Computed values

| crystal | symmetry | theory | result |
|---|---|---|---|
| SrCa2(CO3)3 | P31c | r2SCAN meta-GGA | density ρ 2.97 g/cm3; ΔE vs. competing phases 26 meV/atom; E_coh per atom 6.04 eV atom⁻¹ |
| Sc3SiTe2 | C2/m | r2SCAN meta-GGA | shear modulus of elasticity 45 GPa; Young's modulus (Y) 110 GPa |
| LiSr2Bi2O6 | P21 | r2SCAN meta-GGA | formation energy -1.95 eV atom⁻¹ |
| CsLiZnO2 | I-4m2 | r2SCAN meta-GGA | formation energy -1.67 eV atom⁻¹ |